Calculated properties

We ran RPBE//rev-vdW-DF2 on the reaction Al(CH3CH(CH2)CH3)3(g) + Ru(chd)(CO)3(g) → RuAl(s) + chd(g) + 3 CH3C(CH2)CH3(g) + 3 CO(g) + 3/2 H2(g) (chd: 1,3-cyclohexadiene) (remark: this method missed its lab check, putting depositions too far uphill) and found that its ΔE_el for the reaction is 2.54 eV, its free energy change of the reaction at 200 °C, 1 bar of each gas is -2.63 eV, its free energy change of the reaction at 300 °C, 1 bar of each gas is -3.58 eV and its free energy change of the reaction at 400 °C, 1 bar of each gas is -4.52 eV.

We ran r2SCAN on chlorine diffusion along the (001) Σ5 twist boundary in fcc Rh (remark: this method missed its lab check) and found that its sum of migration energy along [310] and any defect formation energy is 1.81 eV and its sum of migration energy along [-130] and any defect formation energy is 1.83 eV.

When the recoil ejection of AlF from the surface of clean Al(110) + 2.2 F/nm² (kick along the outward normal to the group AlF as a whole, which has 7 Al-Al bonds to the surface and whose Al lies 1.67 Å below the highest atom, 0.90 nm² cell at 0 K) is calculated with r2SCAN molecular dynamics (remark: this method missed its lab check on differences between elements' cohesive energies; the threshold for a recoil of one of its atoms alone could be quite different), the recoil energy at the ejection threshold is 2.48 eV and the ratio of threshold recoil energy to frozen-atom removal energy is 1.09.

We ran BEEF-vdW on rescaled rev-vdW-DF2 geometries on H migration at Mo(111) (toward the bulk) (the most weakly bound atom of an adsorbed layer of 15.5 H atoms/nm² (8 per cell), with the others left on the surface, from its most stable site on the surface to that up to 2.15 Å deep) (remark: not checked against measurements; a lower route may have been missed) and found that its effective barrier for the overall process, ZPE not included is 0.87 eV.

We ran r2SCAN on r2SCAN+rVV10 geometries on a slab model of the orthorhombic Pca21 ZrO2 (100) surface (free-standing, 6 cation layers) (polar axis c, with 1 × (O replaced by NH) on each face per 26 Å² cell) (remark: not checked against measurements; the bare film is only metastable) and found that its E_sub per O replaced by NH (referenced to the clean slab, NH3 consumed, H2O formed, negative if favored) is 1.133 eV.

We ran PBEsol on r2SCAN geometries on amorphous W36Si14N50 with one W atom replaced by Ge (mean over sites) (remark: not checked against measurements; a learned potential made the glass; some hops end in hardly any well; only 1 site gave a value; sites were chosen for an easy hop of the host's atom) and found that its Q − Q_self for the vacancy hop, with W as the self-diffusing atom (barrier difference less binding) is -1.20 eV.

When Sc-doped rock-salt MgO with 2 Mg vacancies (4 Sc for Mg in 16 formula units) (lowest arrangement found, stress-free, space group C2/m, pseudocubic axes a ≤ b ≤ c, single domain at 0 K and fixed strain) is calculated with PBEsol (remark: not checked against measurements; r2SCAN+rVV10 misses the rise in permittivity seen in real (Be,Mg)O films), the secant permittivity along b between ±1 MV/cm is 13.9, the change in polarization along b on applying 1 MV/cm is 1.15 μC/cm² and the stored energy density at 1 MV/cm along the b axis is 0.57 J/cm³.

When Ga at the C position in tantalum carbide (TaC) (Fm-3m) (rich limits set by the pure elements or spontaneous vacancies, ignoring other compounds) is calculated with optB86b-vdW on r2SCAN geometries (remark: not checked against measurements), the solution energy of Ga under Ta-rich conditions, relative to bulk Ga is 3.84 eV and the solution energy of Ga under C-rich conditions, relative to bulk Ga is 4.43 eV.

We ran optB88-vdW//rev-vdW-DF2 on the splitting of surface-bound CoCl2 into surface-bound CoCl and Cl on the Co/Si-terminated (100) face of CoSi already carrying 20.5 adsorbed cobalt atoms per square nanometer (1.17 nm² cell) (remark: this method puts whole depositions too far uphill; it may split as it lands) and found that its ΔE_r (each adsorbed species calculated separately) is -0.07 eV.

When the reactant complex of the gas-phase ligand exchange Rh(EtCp)(CO)2 + AlCl3 → RhCl(CO)2 + Al(EtCp)Cl2 (singlet) is calculated with PW6B95-D3(BJ)//ωB97X-D3(BJ) (remark: not checked against measurements), the H(298 K) − ΣH(free reactants, 298 K) is -115.5 kJ/mol.

When an O atom (bonded to 4 In; 2.84 Å from the defect) at an O vacancy holding one H (charge +1; as H on metal; the missing O was bonded to 1 In, 1 Ga and 1 Zn; nearest metals Zn at 1.9 Å, In at 2.2 Å, In at 3.0 Å, Zn at 3.1 Å and Zn at 3.1 Å) in amorphous phase of In-Ga-Zn-O with 2:1:3 cation stoichiometry is calculated with r2SCAN (remark: not checked against measurements; a learned potential made the glass; includes a lasting rearrangement of the glass; without the cell's charged background, about 0.2 eV higher per unit of positive charge; with the core hole its sign may differ), the initial-state O 1s core-level shift (CLS) from the mean O binding energy in the defect-free film is 0.12 eV and the change in the atom's initial-state O 1s binding energy on introducing the defect is 0.10 eV.

When a H–Al defect pair (H_i–Al_La) in hexagonal lanthanum oxide (charge +1, atom: O with 1 H at 0.98 Å and 5 La at 2.60 to 2.82 Å, 1.0 Å from the defect) is calculated with r2SCAN ΔSCF (remark: such values missed their lab check), the ΔE_B(O 1s) relative to the same site in the perfect lattice is 2.64 eV, the O 1s XPS chemical shift vs. the mean of all oxygen sites in the defect-free crystal is 2.37 eV, the O 1s initial-state CLS vs. the equivalent site in defect-free bulk is 1.56 eV and the final-state contribution to the O 1s core-level shift relative to the same site in the perfect crystal is 1.08 eV.

When an O atom (bonded to H and O, and to Cu of the surface; one of 2 alike) of intact adsorbed H2O2 on pristine copper (100) substrate (coverage 0.99 per nm²) is calculated with RPBE ΔSCF on r2SCAN+rVV10 geometries (remark: not checked against measurements; at best metastable, as a reacted form is lower), the O 1s core-level shift relative to O bonded to H and O in gas-phase H2O2 (adsorbate-free surface's work function added) is -4.26 eV.

We ran r2SCAN+rVV10 on the band of the Si-O stretch of OH bonded to Si (mixed with the bend of OH bonded to Si; the 3rd highest in wavenumber of 3 such; one mode per cell) at the reacting site after the step O-H* + O-Ru(C5H5)* → (O)2Ru* + CpH (earlier: RuCp2 binds at O-H and loses Cp as CpH) on a-SiO2 surface at a coverage of 4.1 OH/nm² (1.5 nm² cell) (remark: one small patch, and a learned potential made the glass; the product may have lower forms) and found that its average length of the stretching bonds is 1.617 Å, its Cartesian interatomic force constant along the bond is 28.1 eV/Å² and its contrib. of named motion to band is 51 %.

We ran HISS on a Cu–La defect pair (Cu_i–La_Hf) in monoclinic hafnium oxide (net spin 0 μB at charge 0 and 1 μB at charge -1, in a metastable form at charge 0) (remark: one charge is never the lowest (negative U); such values missed their lab check) and found that its vertical defect-to-conduction-band transition energy, initial charge -1 is 2.04 eV.

We ran ωB97M-V/SMD//B3LYP-D4 on NH4⁺-assisted Ta–O cleavage by aqueous HF2⁻ in the TaO(OH)2-OTaO(OH)2 model of Ta2O5 (3 further explicit waters, etchant at 1 mol/L, its parts already together, a path on which the metal first binds the new group) (remark: this method missed its lab check; includes the metal's uptake of water; the metal may hold too few waters; forms with a further bridge, which can be much lower, were left out) and found that its electronic energy change from the isolated reactants to the first TS (tantalum–fluorine bond formation and hydrogen transfer) is -141.2 kJ/mol and its electronic energy of the third transition state (2 hydrogen transfers) with respect to the isolated reactants is -180.1 kJ/mol.

When the O atom (of those within 4 Å) whose 1s level changes most at an O vacancy holding one H (charge -1; with two electrons trapped on metals) in underdense amorphous InGaZnO4 of density 5.53 g/cm³ is calculated with LAK ΔSCF on r2SCAN geometries (remark: not checked against measurements; a learned potential made the glass; some sites may ionize in a larger cell; some sites aren't minima in HSE06; some sites include a lasting rearrangement of the glass; most sites are probably less stable than at charge +1), the dispersion (1 s.d.) of oxygen 1s core-level shifts among 29 sites is 0.56 eV.

We ran PBEsol on In-doped polar orthorhombic ZrO2 (Pca2₁) with In on 6.25% of cation sites and charge-compensating vacancies on 1.56% of O sites ((111) film at -2% biaxial strain, one quasi-random Zr30In2O63 cell, lowest unconstrained path found for polarization reversal in 32 formula units) (remark: not checked against measurements) and found that its energy barrier to polarisation reversal, ΔE_b is 16.5 meV per formula unit.

We ran r2SCAN+rVV10 on the reaction F* + SiF3* → SiF4 (ligand's removal by a reducing agent's fragment; following SiF4 → SiF3* + F*; the grafted Si is bonded to one Pt of the surface) on clean platinum (111) surface (1.07 nm² cell) (remark: its electronic state is in doubt) and found that its d(Si–F) at the TS (bond formed) is 2.17 Å, its d(Si–Pt) at the TS (bond cleaved) is 2.32 Å, its d(F–Pt) at the TS (bond cleaved) is 2.03 Å and its lower bound on the imaginary mode frequency at the first-order saddle point is 153 cm⁻¹.

When Ti at the Ga position in beta-gallium oxide (charge 0, spin 1/2, on the Ga site with 6 O at a mean 2.00 Å, about Cs symmetry, nucleus: O with 2 Ga at 1.82 to 1.93 Å and 1 Ti at 2.01 Å, 2.01 Å from the atom with the most spin, mean of 2 alike) is calculated with HSE06, the N_p↑ − N_p↓ in the atom's PAW sphere is -0.002 electrons.

When one HF molecule in amorphous SiOₓ with x = 1.75 (modelled as Si40O70) (at one cell's bottleneck, in a ring of 10 Si and 9 O atoms, centred 1.97 Å from the nearest atom of the undisturbed glass, closest contact H to O 1.49 Å) is calculated with rev-vdW-DF2 on r2SCAN+rVV10 geometries (remark: not checked against measurements; the glass is a bond-switching model), the overall permeation barrier along the optimal minimum-energy path (MEP) through the glass, referenced to the isolated gas species is 0.26 eV and the diffusion barrier (highest point on the lowest-barrier path through the glass, relative to the lowest-energy site) is 0.66 eV.

We ran HSE06 on a Ga–B defect pair (Ga_As–B_Ga) in zinc-blende gallium arsenide (F-43m) (charge -1, spin 1/2, about Cs symmetry, nucleus: Ga with 1 Ga at 2.43 Å and 3 As at 2.48 to 2.50 Å, 2.43 Å from the atom with the most spin) (remark: rough, as it's sensitive to the k-mesh; the isotropic part lacks core polarization) and found that its Fermi contact term for ⁶⁹Ga is -62.5 MHz and its anisotropic part (A∥ − a_iso)/2 of the ⁶⁹Ga hyperfine interaction is 0.35 MHz.

We ran r2SCAN+rVV10 on a neutral S atom on Si's site in adsorbate-free Sb-terminated Si(001) surface with 2×1 periodicity (2.36 nm² cell) (remark: this method missed its lab check; may include the trapping of the dopant's carrier; the dopant has lost some of that site's bonds) and found that its E(layer 2) − E(layer 9) is -0.78 eV and its segregation energy to the 4th atomic layer from the 9th, between the dimer rows (negative = energetically favored) is 0.05 eV.

We ran r2SCAN-D4/SMD//B3LYP-D4 on the aqueous cleavage of the Si-F bond of Si(OH)3-F by water (helped by F⁻) (3 further explicit waters, etchant at 1 mol/L, associative path) (remark: this method missed its lab check) and found that its ΔG of the product complex vs. separated reactants (25 °C) is -2.9 kJ/mol.

When the gas-phase dissociative electron attachment e⁻ + LaCl2(NEt2) → LaCl(NEt2) + Cl⁻ is calculated with r2SCAN-D4//ωB97X-D3(BJ) (remark: not checked against measurements), the E_th (thermochemical, 0 K) is 1.71 eV.

When the removal of one surface atom as AlF3(g) on F-substituted AlN(0001) (2.0 N per nm² → 3 F each, F/Al_top = 3/4) (1.00 nm² cell) is calculated with r2SCAN+rVV10 (remark: not checked against measurements; a rebuilt layer, which a real surface needn't reach; an upper bound; the polar slab has an unscreened field), the lowest removal energy found among the sites, with any ligands supplied by the surface is 3.92 eV.

We ran rev-vdW-DF2 on substitutional Ag on the Ti site 4.5 Å below the Si-terminated C49-TiSi2(021) surface (axes a < c < b) (remark: the real surface would probably be partly covered by its own adatoms) and found that its Ag height above the topmost atoms of the clean surface is -3.71 Å, its Ag displacement from the ideal lattice site is 0.76 Å, its shortest d(Ag–Si) is 2.48 Å, its net charge on silver (Bader partitioning) is -0.35 e and its largest shift in a host atom's position is 0.63 Å.

When the reaction O-H* + TiCp(NMe2)3 → O-Ti(NMe2)3* + CpH (first ligand exchange) on hydroxylated TiO2 (anatase) (001), 4.7 terminal OH/nm^2 (1.28 nm² cell) is calculated with RPBE//r2SCAN+rVV10 (remark: r2SCAN+rVV10 missed its lab check on barriers; a barrierless path may exist; a lower path may exist; charge probably enters the slab's conduction band, so it's sensitive to the k-mesh and method), the energy barrier measured from the adsorbed state is 1.47 eV and the energetic span δE, max(E_j − E_i) with state j after state i, desorption included is 1.83 eV.

We ran LAK on r2SCAN geometries on an In atom (bonded to 5 O and 1 H; to 6 O without the defect; 1.85 Å from the defect) at an O vacancy with one H 4.0 Å away (charge -1; as H on metal; the missing O was bonded to 2 In and 2 Zn; the metals nearest to the vacant site are Ga at 1.6 Å, In at 1.6 Å, Zn at 2.1 Å, Ga at 3.2 Å and Zn at 3.4 Å) in amorphous phase of In-Ga-Zn-O with 3:1:1 cation stoichiometry (remark: such values missed their lab check, which had only other elements; a learned potential made the glass; it may ionize in a larger cell; metals trap two of the electrons, and in HSE06 such forms are almost never as stable as charge +1) and found that its ¹¹⁵In quadrupolar coupling constant C_Q is -133 MHz.

When monoclinic β-Ga2O3 (C2/m) with 8.33% of the Ga atoms replaced by V (3.2×10²¹ cm⁻³) (periodic array of neutral dopants, site beside 6 O, at the undoped r2SCAN lattice, no spin-orbit coupling) is calculated with LAK on r2SCAN geometries (remark: not checked against measurements), the mean energy of the minority-spin V d level in the conduction band above the valence band edge is 6.01 eV, the E − E_V at the bottom of the minority-spin V d conduction-band level is 4.80 eV, the upper edge of the minority-spin vanadium d level in the conduction band above the valence-band maximum is 8.08 eV, the fractional occupation of the conduction-band V d level in the minority spin channel is 0.0 % and the V weight of the minority-spin V d level in the CB is 66 %.

We ran ωB97X-D3(BJ) on gaseous SiCl3(hfac)⁺ (doublet, cation of: trichloro(hexafluoroacetylacetonato)silane) and found that its distance from the Si centre to the nearest ligand Cl atom is 1.990 Å, its maximum centre-to-ligand Si–Cl distance is 2.260 Å, its distance from the Si centre to the nearest ligand O atom is 1.693 Å, its maximum centre-to-ligand Si–O distance is 1.764 Å, its minimum bond angle θ(Cl–Si–Cl) is 72 ° and its largest Cl–Si–Cl bond angle is 121 °.

When the band of the Si-Cl stretch of Cl bonded to Si (one mode per cell) at the reacting site before the step Cl* + H* → HCl(g) (with one atom from each of two neighbouring top atoms that aren't dimerised (SiH-Cl and GeH-H); each site atom also has an outer H) on otherwise H-covered Si(001)-2×1 (2.4 nm² cell) is calculated with r2SCAN+rVV10 (remark: not checked against measurements), the surface-normal component of the infrared intensity per cell is 24 km/mol.